Mn₁₂Er (I4̄m2, tetragonal), neutral Mn vacancy (V_Mn), 8h site at (0.25, 0.75, 0.25), Mn-rich conditions
functional: r²SCAN
defect formation energy: 1.5 eV

ZnInAlO4 (Cmcm), neutral Zn vacancy, Zn-rich
functional: r²SCAN
defect formation energy: 5.8 eV

Be₂PN₃ (Cmc2₁, orthorhombic), neutral P vacancy (V_P), μ_P at the P-rich limit
functional: r²SCAN
defect formation energy: 8.9 eV

δ-Al₃FeSi₂ (Pbcn, orthorhombic), neutral Fe vacancy (V_Fe), μ_Fe at the Fe-rich limit
functional: r²SCAN
defect formation energy: 2.8 eV